| compound | space group | case | theory | work of adhesion to Ag(001) by r2SCAN [J/m²] |
|---|---|---|---|---|
| Zn3Al2S6 | C2 | partner: Ag(001) | r2SCAN meta-GGA | 0.58 |